r²SCAN+D3(BJ) predicts that ruthenium tetroxide (RuO4) (C2/c) (-1.6% [001] uniaxial strain) has a longest O bond length in the first coordination shell of 1.689 angstrom and an average transverse strain of 0.415 %.

PBEsol predicts that sphene (calcium titanium silicate) (C2/c) (+3% equibiaxial strain in (100)) has a longest O bond length in the first coordination shell of 1.912 angstrom and an out-of-plane strain normal to (100) of -1.192 %.

r2SCAN predicts that Ca4SnPbO8 (P2/m) (-3% equibiaxial strain in (100)) has a longest O bond length in the first coordination shell of 2.473 angstrom and an out-of-plane strain normal to (100) of 1.825 %.

r2SCAN predicts that GeSi3O8 (C2) (-0.8% uniaxial strain along [010]) has a longest O bond length in the first coordination shell of 1.739 angstrom and an average transverse strain of 0.020 %.